- thermal ALD of HfSi on Si-terminated HfSi(210) (axes b < c < a) from HfCl4, then SiH2I2, doses: 10 Pa for 2 s then 100 Pa for 10 s, with 5 s purges: a mean-field microkinetic model on optB88-vdW//rev-vdW-DF2 (worse than guessing on published processes) (remark: this model missed its lab check; no growth of HfSi; that may be false, as this functional puts deposition too far uphill) net growth per cycle (GPC) of Hf at 400 °C 0.00 atoms/nm², net growth per cycle (GPC) of Si at 400 °C 0.00 atoms/nm²